DFT results

Crystal  Symmetry  Case  Theory  Result
PdCu  R-3m  neutral Pd vacancy (V_Pd), 32-atom cell  PBEsol  DOS near E_F (about ±0.4 eV) 0.589 states/eV per atom
Cs2MoF6  P-3m1  Cs-site K (K_Cs), 1 in 6  r2SCAN  unit cell dimension a 6.249 Å; lattice parameter c 4.972 Å; mean dopant–neighbour distance over the 12 closest atoms 3.098 Å; atomic volume change ΔΩ/Ω_0 -1.644 %